Compound, Space group, System, Method, Remark, Computed Eg [eV], lab value
Li4Be2SnGe, P-4m2, -, HSEsol, -, 0.34, -
Sr2ZnPBi, P21/m, "(010) surface, 6.7 Å film", HSE06, -, 1.16, -
LaNiAgSi2(100) surface, P4/nmm, 6.3 Å film, HISS, -, 0.00, -
Y2Zr2O7, C2/m, -, HSE06, -, 6.02, -
TiSn2S2Se4, C2/m, -, HSE06+D3(BJ), -, 0.56, -
Zr4Ag(110) surface, I4/m, 5.0 Å film, GGA-PBEsol, -, 0.00, -
Cs2TlSb(100) surface, Imm2, 13.8 Å film, r²SCAN, -, 0.63, -
In2Te3, R-3c, -, HSE03, -, 0.00, "In2Te3 (α, F-43m): band gap 1.1 eV (298 K)"
Ti3Ga2N(001) surface, P4132, 8.5 Å film, r²SCAN, -, 0.00, -
CaLa2Pt2PdSn3, Amm2, -, HSE06, -, 0.00, -
ScAgF4(010) surface, P21/c, 7.8 Å film, HSE06, -, 4.31, -
SmH2, Fm-3m, -, PBEsol+SOC, -, 0.00, -
melilite-type Be2Pr2GeO7, -, -, HSE06, not the ground state, 4.35, -
MgNiO3(0001) surface, R-3, 4.5 Å film, PBEsol+DMFT, -, 1.84, -
ScTi3In3(0001) surface, P63/m, 11.7 Å film, HSE06, -, 0.00, -
LaYRuPd(110) surface, F-43m, 9.9 Å film, HSE06, -, 0.00, -
Ca2WO5(001) surface, C2, 16.1 Å film, HSE06, -, 5.07, -
Ta2Ti3WRu6, Immm, -, HISS, -, 0.00, -
CeCoC2, Cc, -, r²SCAN, -, 0.00, -
BeZnS2(010) surface, Pmc21, 18.8 Å film, HSEsol, -, 4.16, -
B2 GdCu(110) surface, -, 9.7 Å film, HSEsol, -, 0.00, -
TaRh2Ga, P4/mmm, -, vdW-DF2, -, 0.00, -
WInO4(010) surface, Cmmm, 3.5 Å film, HSEsol, -, 0.00, -
W2Ru4IrPt, Amm2, -, r²SCAN, -, 0.00, -
SrMg2PtIn(100) surface, I4mm, 8.7 Å film, HSE06, -, 0.00, -
Pb2CGe(11-20) surface, R3m, 6.1 Å film, WC, -, 0.00, -
SrSbAsO6, P312, "(11-20) surface, 5.1 Å film", HSE06, -, 4.56, -
WMo2Se3Te3, Cm, "free-standing 2D crystal, 2 layers", HSE06+D3, -, 1.55, -
Cu2SnSeTe2, Cmc21, -, GGA-PBEsol, -, 0.00, -
MoRu2Al(110) surface, P4/mmm, 4.2 Å film, HSE06, -, 0.00, -
HfTi3Au4, Fmm2, -, GGA-PBEsol, -, 0.00, -
Li3MgRh4Zn4, Cm, -, HSE12+SOC, -, 0.00, -